## (001)-oriented AgAu2TaSe4 surface [P-42m, no. 111]
r2SCAN+rVV10 results
ionization potential: 4.2 eV

## Zn3MoN4 [P-43m], (110) surface, slab: large
the study of adsorption in HSE06 (starting from r2SCAN's structures) results
adsorption energy of H by HSE06: -0.31 eV

## Rb2SrB3CN2 [C2, no. 5]
r2SCAN+rVV10 results
shear modulus: 24 GPa
Young's modulus: 61 GPa

## Mg8TiMo15O32 [C2/m, no. 12]
r2SCAN+U results
shear modulus: 46 GPa
Young's modulus: 126 GPa

## ThSiO4 [I41/a]
HSE06 results
calculated least direct gap: 6.84 eV
calculated band gap with spin-orbit coupling: 6.75 eV

## manganese orthovanadate [P4332, no. 212]
HSE06 results
formation energy: -2.3 eV per atom

## Zn3(BO3)F3 [P63/m, no. 176]
r2SCAN results
density: 4.80 g/cm³
energy above competing phases: 3 meV/atom
cohesive energy: 4.50 eV/atom

## Cs2K2Ge3Ta2SiO15 [P1]
r2SCAN results
calculated band gap: 4.1 eV

## NiIr2Zn2Ge2 [P4/mmm]
r2SCAN results
formation energy: -0.2 eV per atom

## Gd15BiO24 [R3]
HSE06 results
calculated band gap: 4.5 eV

## Co3NiIr2 [Pm], (010) surface
r2SCAN results
adsorption energy of whole H2O in r2SCAN: -0.47 eV

## NiAu26HgTl14As4P24 [Pm]
r2SCAN results
density: 10.15 g/cm³
energy above competing phases: 30 meV/atom
cohesive energy: 3.25 eV/atom
states at Fermi level: 0.31 per eV per atom

## LaZrGe2 [P21/m, no. 11]
r2SCAN+rVV10 results
volume: 22 Å³ per atom

## LiTeO3 [R3, no. 146]
r2SCAN+rVV10 results
net magnetic moment: 0.0 μB per atom

## GdMnSc22Te12Se24 [Pmm2]
r2SCAN+rVV10 results
shear modulus: 29 GPa
Young's modulus: 73 GPa

## tetragonal strontium titanate [I4/mcm, no. 140]
an optimally tuned hybrid (PBE-based) results
tuned share of exact exchange at short range: 22.3 %
spread of the Wannier function that it's tuned on: 1.25 Å²

## Y4Rh3Pt9 [Pm-3m, no. 221]
r2SCAN results
remark: the magnetic order is undecided
net magnetic moment: 0.0 μB per atom

## In [Cmcm]
r2SCAN+rVV10 results
bulk modulus: 45 GPa
experiment: In (I4/mmm): bulk modulus 42 GPa

## CsTi2(PO4)3 [R-3c, no. 167]
HSE06 results
formation energy: -2.7 eV per atom

## (111)-oriented Ti2MoFe surface [Fm-3m, no. 225]
r2SCAN results
surface energy: 2.4 J/m²

## Be4AlC2N [P3m1]
HSE06 results
calculated band gap: 1.9 eV

## Nb12N13 [C2/m, no. 12]
r2SCAN results
bulk modulus: 313 GPa

## (001)-oriented Nb2ReRuAu2 surface [P4mm, no. 99]
r2SCAN results
adsorption energy of whole H2O in r2SCAN: -0.25 eV

## (132)-oriented ZrReN3 surface [Cmcm, no. 63]
r2SCAN results
work function: 4.0 eV